Calculated properties

crystal	symmetry	case	method	energy of substitution [eV]
AgPd4La2Sb3	C222	As-on-Sb substitution (5-fold site), 1-in-9 replacement	HSE06	-0.01